DFT results

## ordered BeGeP₁.₅As₀.₅ in C2, no. 5
WC results
electron effective mass: 0.35 m_e